Calculated properties

Task: estimate the TM result for the neutral K vacancy (V_K) (site 1 of 2) in potassium tetrabromozincate (P21/m) (28-atom cell, from the pure elements) (remark: doubtful: it includes the strain energy of another functional's geometry).
Answer: ΔEf 4.80 eV

Task: estimate the hybrid DFT (HSE06) result for a neutral In vacancy in In2CuMnS4 (I-42m) (32-atom cell, from the pure elements) (remark: doubtful: it includes the strain energy of another functional's geometry).
Answer: ΔEf -2.04 eV

Task: estimate the DFT (r2SCAN) result for a neutral Ti-on-Sn antisite defect (Ti_Sn) in NbSnTi2 (P4/mmm) (32-atom cell, from the pure elements).
Answer: ΔEf 1.82 eV

Task: estimate the PET-OMat-S+D3(BJ) (machine-learned potential) result for the neutral P vacancy (V_P) (site 1 of 6) in Al5As2Ga3P6 (Pm) (32-atom cell, from the pure elements).
Answer: ΔEf 3.73 eV

Task: estimate the DFT (LDA) result for neutral interstitial Y (Y_i) in S2SbTe3Y6 (C2/m) (36-atom cell, from the pure elements) (remark: doubtful: it includes the strain energy of another functional's geometry).
Answer: ΔEf 2.77 eV

Q: What does PET-MAD-S 1.6 (machine-learned potential) give for a neutral Ge-on-Sn antisite defect (Ge_Sn) in ordered Sn0.125Ge0.625Si0.25 (Pm) (32-atom cell, from the pure elements)?
A: The ΔEf is -0.33 eV.

Q: What does hybrid DFT (HSE06) give for a neutral W vacancy in MgZn2WO6 (R3) (40-atom cell, from the pure elements) (remark: doubtful: it includes the strain energy of another functional's geometry)?
A: The ΔEf is 17.03 eV.

Task: estimate the DFT (r2SCAN) result for a neutral Ag-on-Cs antisite defect (Ag_Cs) in AgCl6Cs2Lu (Fm-3m) (40-atom cell, from the pure elements).
Answer: ΔEf 4.44 eV

Q: What does TM give for a neutral Ni-on-Ir antisite defect (Ni_Ir) (next to 10 Ir and 2 Ni) in Ir3Ni (Pmmm) (32-atom cell, Ir-rich) (remark: doubtful: it includes the strain energy of another functional's geometry)?
A: The ΔEf is 0.29 eV.

Q: What does DFT-PBEsol give for the neutral Sb vacancy (V_Sb) in AsLaSbY (R3m) (28-atom cell, from the pure elements)?
A: The ΔEf is 2.72 eV.

Task: estimate the hybrid DFT (HSE06) result for the neutral Te vacancy (V_Te) in tellurium trioxide (P6322) (48-atom cell, O-rich) (remark: doubtful: it includes the strain energy of another functional's geometry).
Answer: ΔEf 9.24 eV

Task: estimate the hybrid DFT (HSE06) result for the neutral Y vacancy (V_Y) in Cu3P2Y (P-1) (24-atom cell, from the pure elements) (remark: doubtful: it includes the strain energy of another functional's geometry).
Answer: ΔEf 3.09 eV

Task: estimate the DFT-PBEsol result for a neutral Co-on-Fe antisite in FeCo2Pt (P4/mmm) (32-atom cell, from the pure elements).
Answer: ΔEf 0.17 eV

Task: estimate the DFT (r2SCAN) result for the neutral Sb vacancy (V_Sb) (5-fold site) in a sheet of BiGaSb2Se6 (20-atom cell, from the pure elements).
Answer: ΔEf 0.96 eV

Task: estimate the PET-MAD-S 1.6 (machine-learned potential) result for a neutral Se-on-Pt antisite (site 1 of 3) in PtSe (P42/m) (32-atom cell, Se-rich).
Answer: ΔEf 0.58 eV

Q: What does DFT (r2SCAN) give for the neutral Ge vacancy (V_Ge) (next to 2 Ge, 3 Sc and 4 Y) in Ge2ScY (Pmc21) (32-atom cell, from the pure elements)?
A: The ΔEf is 2.31 eV.

Q: What does PET-OMAD-S (machine-learned potential) give for neutral interstitial Au (Au_i) in AuPd6Sn12 (R-3) (38-atom cell, from the pure elements)?
A: The ΔEf is -1.36 eV.

Q: What does PET-OMat-S (machine-learned potential) give for a neutral In-on-Co antisite in Zr3Co2In3 (P31m) (24-atom cell, from the pure elements)?
A: The ΔEf is 0.94 eV.

Q: What does DFT-PBEsol give for the neutral Hf vacancy (V_Hf) (next to 4 Ge) in GeHf3 (P1) (32-atom cell, Hf-rich)?
A: The ΔEf is 3.08 eV.

Q: What does DFT-PBEsol give for the neutral Bi vacancy (V_Bi) in BiHfTi (Pnma) (24-atom cell, from the pure elements)?
A: The ΔEf is 2.19 eV.

Task: estimate the PET-OMat-S (machine-learned potential) result for the neutral Te vacancy (V_Te) in a sheet of zirconium monotelluride (36-atom cell, Zr-rich).
Answer: ΔEf 1.26 eV

Q: What does DFT-PBEsol give for a neutral Cr vacancy (next to 8 V) in V3Cr5 (P4/mmm) (32-atom cell, Cr-rich)?
A: The ΔEf is 2.92 eV.

Task: estimate the hybrid DFT (HSE06) result for a neutral Zr-on-Ga antisite defect (Zr_Ga) in C2GaSnZr4 (P-6m2) (32-atom cell, from the pure elements) (remark: doubtful: it includes the strain energy of another functional's geometry).
Answer: ΔEf 2.20 eV

Task: estimate the DFT-PBEsol result for the neutral Au vacancy (V_Au) in Au2IrZn5 (C2/m) (32-atom cell, from the pure elements).
Answer: ΔEf 0.60 eV

Q: What does r2SCAN+rVV10 give for a neutral As vacancy (site 2 of 2) in YScAs2O8 (I-4m2) (36-atom cell, from the pure elements)?
A: The ΔEf is 9.23 eV.

Task: estimate the hybrid DFT (HSE06) result for a neutral Sc-on-Se antisite defect (Sc_Se) (next to 4 Sc and 2 Y) in ScSe2Y (P4/mmm) (32-atom cell, from the pure elements) (remark: doubtful: it includes the strain energy of another functional's geometry).
Answer: ΔEf 4.93 eV

Q: What does PET-OMat-S (machine-learned potential) give for the neutral As vacancy (V_As) (site 1 of 2) in AlAs2Ga6P5 (Cm) (42-atom cell, from the pure elements)?
A: The ΔEf is 2.89 eV.

Q: What does DFT (r2SCAN) give for a neutral Zn interstitial in CdHg4ZnS6 (Cm) (36-atom cell, from the pure elements)?
A: The ΔEf is 1.70 eV.

Q: What does r2SCAN+rVV10 give for a neutral Fe vacancy in TiFe6Sn6 (P6/mmm) (39-atom cell, from the pure elements) (remark: not the ground state; doubtful: it includes the strain energy of another functional's geometry)?
A: The ΔEf is 0.67 eV.

Q: What does DFT (r2SCAN) give for a neutral Ti-on-Al antisite defect (Ti_Al) in AlGaTi (I41/amd) (24-atom cell, from the pure elements)?
A: The ΔEf is 0.68 eV.

Task: estimate the PET-MAD-S 1.6 (machine-learned potential) result for a neutral P interstitial in Sr4PtPd5P6 (Immm) (32-atom cell, from the pure elements).
Answer: ΔEf 2.47 eV

Task: estimate the DFT-PBEsol result for a neutral Rh vacancy in FeIr2Rh (Pmm2) (32-atom cell, from the pure elements) (remark: not the ground state).
Answer: ΔEf 2.33 eV